O vacancy with added 2 F near the interface of SiO2 on the polar faces of 4H-SiC (model 3), depth 0.8 Å from interface 1 into amorphous SiO2, 4H-SiC Si face (0001) by HSE (remark: one site in one model; not checked against measurements) -> binding energy (positive if bound) relative to 2 separate atoms of interstitial F 3.1 Å into the amorphous SiO2 (Fermi level at the VBM of 4H-SiC) 7.08 eV, binding energy (positive if bound) relative to 2 separate atoms of interstitial F 3.1 Å into the amorphous SiO2 (Fermi level at mid-gap of 4H-SiC) 3.95 eV, binding energy (positive if bound) relative to 2 separate atoms of interstitial F 3.1 Å into the amorphous SiO2 (Fermi level at the CBM of 4H-SiC) 0.81 eV
diamond-structure Ge (Fd-3m) in which Cd replaces 1.56% of the atoms (N_Cd = 6.8×10²⁰ cm⁻³), neutral dopants arranged periodically, fixed undoped r2SCAN cell, without spin-orbit interaction, Ec evaluated at L by HSE06 on r2SCAN geometries (remark: not checked against measurements) -> dopant-induced VB edge shift (host-core reference) 0.326 eV, spectral weight retained by the valence band edge 79 %, Cd contribution to the valence band maximum 6.2 %, conduction-band shift ΔEc relative to the undoped crystal, aligned at the host cores 0.069 eV, CBM spectral weight 93 %, Cd-projected weight of the conduction-band edge 0.4 %
clean, symmetrically dimerized (2×1) diamond(100) surface, N atom (bonded to 2 C) of intact adsorbed pyridine, adsorbed at an areal density of 0.99/nm² by HSE06 ΔSCF on r2SCAN+rVV10 geometries (remark: less sure, as electrons probably drifted into a level that the hole pulls down) -> BE(N 1s) relative to E_vac of the surface prior to adsorption (single-line experimental calibration) 403.86 eV
clean Ir(111) surface, band of the in-plane vibration of H bonded to three Ir (the higher in wavenumber of 2 such; one mode per cell) at the reacting site after the step Ru(EtCp)2 → C14H17Ru* + H* (Ru(EtCp)2 dissociates at a C-H bond of an ethyl's CH3), A_cell = 1.0 nm² by r2SCAN+rVV10 (remark: not checked against measurements; the product may have lower forms) -> infrared intensity I⊥ (per cell, field perpendicular to the surface plane) 0.0 km/mol
the reaction Ni(tmeda)Cl2(g) + 11 AlH(CH3)2(g) → NiAl3(s) + 6 Al(CH3)3(g) + 2 Al(CH3)2Cl(g) + tmeda(g) + 11/2 H2(g), tmeda: tetramethylethylenediamine by r2SCAN+rVV10//rev-vdW-DF2 (remark: this method missed its lab check, putting depositions too far uphill) -> electronic energy of reaction -8.22 eV, thermodynamic driving force as ΔG of reaction at 200 °C, each gas at 1 bar -8.73 eV, thermodynamic driving force as ΔG of reaction at 300 °C, each gas at 1 bar -8.87 eV, thermodynamic driving force as ΔG of reaction at 400 °C, each gas at 1 bar -9.01 eV
gas-phase ion-pair formation e⁻ + HNsBu2 → CH3CH2CH(CH3)NHC(CH3)CH2CH3⁺ + H⁻ + e⁻, parent molecule: di-sec-butylamine by CCSD(T)//ωB97X-D3(BJ) (remark: not checked against measurements) -> thermochemical onset at 0 K 7.79 eV
indium zinc oxide (amorphous, 1 In per 1 Zn), nearest metal to an H on metal at an O vacancy holding one H (charge -1; with two electrons trapped on metals) by HSE06 on r2SCAN geometries (remark: such values missed their lab check; a learned potential made the glass; most sites may ionize in a larger cell; some sites aren't minima in HSE06; most sites are probably less stable than at charge +1) -> mean absolute ⁶⁷Zn quadrupolar coupling constant C_Q over 12 sites where that atom is Zn 23.1 MHz, ⁶⁷Zn NMR quadrupolar coupling magnitude abs(C_Q), lowest of 12 Zn sites 8.6 MHz, maximum absolute nuclear quadrupole coupling constant C_Q of zinc-67 among 12 sites where that atom is zinc 55.3 MHz, 1σ width of the distribution of zinc-67 quadrupolar coupling (C_Q) magnitudes over 12 Zn sites 13.4 MHz
clean Mo(110) surface, band of the rock of CH3 bonded to three Mo (the higher in wavenumber of 2 such; one mode per cell) at the reacting site after the step OMe* → O* + CH3* (earlier: OMe is adsorbed alone), A_cell = 1.1 nm² by r2SCAN+rVV10 (remark: such values missed their lab check in r2SCAN+rVV10; the product may have lower forms) -> harmonic frequency 662 cm^-1, ν̃_harm with H replaced by ²H 494 cm^-1
rutile tin(IV) oxide, pair made of an interstitial H atom and an In-on-Sn substitution, charge +1, spin 1/2, about C1 symmetry, nucleus: In with 6 O at 2.06 to 2.31 Å, part of the defect, 2.3 Å from the atom with the most spin by r2SCAN on HSE06 geometries (remark: the isotropic part lacks core polarization) -> A_iso(¹¹⁵In) -53.2 MHz, anisotropic ¹¹⁵In hyperfine interaction constant b (A∥ = a + 2b) -1.77 MHz
4H-SiC(11-20) with all other surface sites terminated by H, reaction CH3* + H* → CH2* + H2(g) (elimination from an adsorbed fragment; the group's H leaves with the other site's H) at two bonded surface atoms (Si-CH3 and C-H), lateral cell size 1.07 nm² by r2SCAN+rVV10 (remark: its k-points omit Γ, so the gap may be too wide) -> ε_HOMO of the starting slab relative to the vacuum level -5.49 eV, E_LUMO of the slab vs. vacuum (before the step) -1.54 eV
Ge at the coincidence interface of Cu(111) with Ti-terminated TiN(111), one solute atom per 0.66 nm², matched at 4:3 surface cells, rotated by 30°, TiN strained by -2.4% and -2.4% by RPBE (remark: the same calculation in r2SCAN missed its lab check; an idealized interface, with no sites tried inside the TiN; the conductor would break within itself first) -> Rice-Wang change in cleavage work per impurity atom (negative when embrittling), impurity left on the TiN side of the cleaved interface -0.37 eV
hexagonal lanthanum sesquioxide (space group P-3m1, no. 164), pair made of an O-site vacancy and a Hf-on-La substitution, charge 0, spin 1/2, on the O site with 4 La at a mean 2.39 Å, about Cs symmetry, nucleus: La with 6 O at 2.37 to 2.79 Å, with the most spin, mean of 2 alike by DD-PBE0 on HSE06 geometries (remark: this charge is never the stable one) -> N↑ − N↓ in the atom's Voronoi cell 0.131 electrons
O vacancy in the vicinity of the a-SiO2/a-HfO2 interface, a-SiO2 side of interface 1, d = 0.8 Å by r²SCAN (remark: one site in one model; a metastable level in HSE06; the same calculation in HSE06 missed its lab check) -> thermodynamic transition level ε(+1/0) relative to the valence band maximum of amorphous HfO2 0.76 eV
HfZrO4 (hafnium zirconate) (space group P21, no. 4), Mn-on-Zr substitution, ordered alloy by DD-RSH-CAM (remark: this method missed its lab check on levels) -> free-to-bound emission linewidth at 300 K (electron capture in charge state -1) 0.86 eV
amorphous InGaZnO_x (In/Ga/Zn molar ratio 1/1/2), Zn atom (bonded to 4 O; 3.30 Å from the defect) at interstitial H (charge -1; as a hydroxyl; nearest metals Zn at 2.4 Å, Zn at 2.5 Å, Zn at 2.6 Å, Zn at 2.7 Å and In at 2.8 Å) by r²SCAN (remark: not checked against measurements; a learned potential made the glass; it may ionize in a larger cell; metals trap two of the electrons, and in HSE06 such forms are almost never as stable as charge +1; without the cell's charged background, about 0.2 eV higher per unit of positive charge; with the core hole its sign may differ) -> Zn 1s binding energy shift in the initial-state approximation, relative to the Zn mean in the pristine film -0.46 eV, change in the atom's initial-state Zn 1s binding energy on introducing the defect 0.13 eV
Zn_Al defect near the interface between amorphous Al2O3 and the amorphous InGaZnO4 beneath it, 2.0 Å into the amorphous Al2O3 from interface 2, at a site bonded to 4 O, Fermi level at the VBM of amorphous InGaZnO4, against hcp Zn and fcc Al by r²SCAN (remark: one site in one model; not checked against measurements) -> formation energy (q = 0) 6.25 eV, formation energy (q = -1) 6.49 eV
the reaction CHCCCHCHO* + O* → CHCCCHCO* + OH* on Rh(100) by harmonic transition-state theory on r2SCAN+rVV10//rev-vdW-DF2 (remark: the same calculation in rev-vdW-DF2 missed its lab check on barriers) -> log10 of the site-normalized forward rate constant in s⁻¹ at unit coverages, 200 °C -0.5, log10 of the site-normalized forward rate constant in s⁻¹ at unit coverages, 300 °C 1.8, log10 of the site-normalized forward rate constant in s⁻¹ at unit coverages, 400 °C 3.4, log10 of the backward rate constant in site⁻¹ s⁻¹ at 300 °C and unit coverages -2.5
monoclinic HfO2 (space group P21/c), Al on Hf's site next to interstitial Cu, charge -2, atom: O with 1 Al at 1.87 Å, 1 Cu at 2.01 Å and 2 Hf at 2.13 to 2.16 Å, 1.9 Å from the defect by r2SCAN ΔSCF (remark: such values missed their lab check) -> ΔEB(O 1s) relative to the same site in the perfect lattice -0.60 eV, O 1s core-level shift with respect to the site-averaged pristine bulk value -0.84 eV, initial-state contribution to the O 1s core-level shift relative to the same site in the perfect crystal -0.37 eV, final-state relaxation contribution to the O 1s BE shift from the perfect-lattice value at the same site -0.23 eV
AlN(10-10) (clean surface), C atom (bonded to 3 H and N; one of 2 alike) of intact adsorbed SiH3(NMe2), adsorbed at an areal density of 1.08/nm² by PBEsol ΔSCF on r2SCAN+rVV10 geometries (remark: not checked against measurements; at best metastable, as a reacted form is lower) -> core-level C 1s binding-energy shift (relative to C bonded to 3 H and N in gaseous SiH3(NMe2)) -1.23 eV
corundum-type gallium sesquioxide, P-on-O substitution, defect charge +5, off-center P resembling an interstitial next to a vacancy, scattering by free carriers excluded, mean over crystal directions by HSE06 (partly with r2SCAN force constants) + T-matrix and Boltzmann transport (remark: the same calculation in r2SCAN missed its lab check on dopants that give free carriers; the defect's scattering is probably a little low) -> defect density threshold for 10% suppression of κph at T = 300 K 1.3e+19 per cm³, defect density threshold for 50% suppression of κph at T = 300 K 2.1e+20 per cm³
HF2⁻-induced splitting of TaO(OH)2-OTaO(OH)2 (Ta2O5 model cluster) at its Ta–O bond under aqueous conditions, 3 additional explicit water molecules, 1 M etchant, pathway in which the metal first binds the incoming group by ωB97M-V/SMD//B3LYP-D4 (remark: this method missed its lab check; the metal has fewer neighbors than in many solids, so may react far more easily than its film; the metal may hold too few waters; ωB97M-V's barriers on metals are below measured ones; forms with a further bridge, which can be much lower, were left out) -> activation free energy at 25 °C (largest rise from the reactants or any earlier minimum) 68.8 kJ mol⁻¹, log10 of the pseudo-first-order Eyring rate constant per bond in s⁻¹ at 25 °C and 1 mol/L etchant 0.7
single Sn atom adsorbed on the Cl-passivated Si(100)-2×1 surface with one Cl per dimer atom by rev-vdW-DF2 (remark: the same calculation in r2SCAN+rVV10 missed its lab check on barriers; the adatom is metastable, as it's lower once it enters or rearranges the surface) -> activation energy for adatom hopping along the easiest direction 0.793 eV, hopping barrier in the direction with the second-lowest diffusion barrier 0.842 eV
a shorted capacitor of polar (Pca21) Hf0.5Zr0.5O2 (001) between Mo(110) electrodes, 8 cation planes thick, ordered alloy, bcc Mo strained to fit the film, abrupt single-domain model, polarization counted from cubic fluorite, with Pt in place of the metal of the electrode's first plane at its top interface, polarized away from the top interface by PBEsol on r2SCAN+rVV10 geometries (remark: not checked against measurements; an electrode reconstructed) -> out-of-plane electric field E_film (negative if opposed to the polarization P) -3.9 MV/cm
amorphous InGaZnO_x (In/Ga/Zn molar ratio 3/1/1), O atom (bonded to 2 In, 1 Ga and 1 Zn; to 2 In and 1 Ga without the defect; 3.87 Å from the defect) at interstitial H (charge +1; as a hydroxyl; nearest metals Zn at 2.3 Å, In at 2.6 Å, In at 2.6 Å, In at 2.6 Å and In at 3.0 Å) by r²SCAN (remark: not checked against measurements; a learned potential made the glass; the structure isn't a minimum in HSE06; includes a lasting rearrangement of the glass; without the cell's charged background, about 0.2 eV higher per unit of positive charge; with the core hole its sign may differ) -> O 1s binding energy shift in the initial-state approximation, relative to the O mean in the pristine film -0.02 eV, change in the atom's initial-state O 1s binding energy on introducing the defect 0.32 eV
amorphous InGaZnO_x (In/Ga/Zn molar ratio 4/1/1), O atom (bonded to 3 In and 1 Zn at 2.04 to 2.27 Å), pristine, quenched model 7 by r²SCAN (remark: such values missed their lab check; a learned potential made the glass) -> ¹⁷O C_Q 1.96 MHz, quadrupolar asymmetry 0.11
Si dangling bond (backed by two O and one Si) with added Cl near the interface of SiO2 on Si(001) (model 2), a-SiO2 side of interface 1, d = 0.9 Å by HISS (remark: one site in one model; a nearby site is lower; a lower state of another sort isn't counted; the site was built around H, so may be tight; a lower structure may be missing; not checked against measurements) -> detachment energy of chlorine as a free atom, with the charge state staying at 0 4.33 eV
the reaction Si2Cl6* → 2 SiCl3* on Si-terminated tetragonal MoSi2(112) precovered with 4.8 Br per nm², 1.24 nm² cell by harmonic transition-state theory on r2SCAN+rVV10//rev-vdW-DF2 (remark: the same calculation in rev-vdW-DF2 missed its lab check on clean surfaces' barriers; the surface itself rearranges; the layer rearranges into a higher form than its reference, and a lower one may exist; the barrier may be too low, as DFT didn't follow the whole path; DFT didn't follow the whole path; may be too fast, as any rise to the separated fragments isn't counted) -> log10 of the forward rate constant in s⁻¹ at 200 °C -14.7, log10 of the forward rate constant in s⁻¹ at 300 °C -10.0, log10 of the forward rate constant in s⁻¹ at 400 °C -6.7, base-10 logarithm of the reaction probability per incident gas molecule at 300 °C, if not blocked by the layer -23.6
a bilayer of GaSe-type GaInS2 (S-Ga-In-S from the bottom) on HfSe2 in AbC AccA stacking, sites lettered from the bottom, anions in capitals, strained to a common lattice by rev-vdW-DF2 (remark: not checked against measurements) -> electrostatic potential step Δφ across the slab (vacuum above minus below) -324.3 mV, in-plane rigid-layer mode frequency 14.3 cm^-1, interlayer breathing mode of rigid layers 28.2 cm^-1
gallium zinc oxide (amorphous, 1 Ga per 5 Zn), 16 O atoms (those within 4 Å of the defect) at an O vacancy with one H 2.8 Å away (charge -1; as H on metal; the missing O was bonded to 1 Ga and 2 Zn; the metals nearest to the vacant site are Zn at 1.5 Å, Ga at 1.6 Å, Zn at 1.9 Å, Zn at 3.2 Å and Zn at 3.5 Å) by r²SCAN (remark: not checked against measurements; a learned potential made the glass; metals trap two of the electrons, and in HSE06 such forms are almost never as stable as charge +1; without the cell's charged background, about 0.2 eV higher per unit of positive charge) -> average initial-state O 1s core-level binding energy shift relative to the same atoms in the defect-free structure -0.07 eV
CHNH* dissociating to HCN* + H* on Al/Cu-terminated η2-CuAl(001) (b < c < a) by harmonic transition-state theory on RPBE//rev-vdW-DF2 -> log10 of the forward rate constant in s⁻¹ at 200 °C -3.7, log10 of the forward rate constant in s⁻¹ at 300 °C -0.7, log10 of the forward rate constant in s⁻¹ at 400 °C 1.4, log10 of the backward rate constant in site⁻¹ s⁻¹ at 300 °C and unit coverages 3.5
amorphous Ga-Zn oxide (Ga:Zn = 5:1), O atom (bonded to 2 Ga and 1 Zn; 3.61 Å from the defect) at an O vacancy (charge 0; the missing O was bonded to 3 Ga; nearest metals Ga at 1.5 Å, Ga at 1.7 Å, Ga at 2.4 Å, Ga at 3.1 Å and Ga at 3.4 Å) by r²SCAN (remark: such values missed their lab check; a learned potential made the glass) -> ¹⁷O C_Q 5.37 MHz, quadrupolar asymmetry 0.67
*SiF2CH3 → *SiFCH3 + *F over Pt(111) by RPBE//rev-vdW-DF2 -> activation barrier relative to the adsorbed reactant 1.76 eV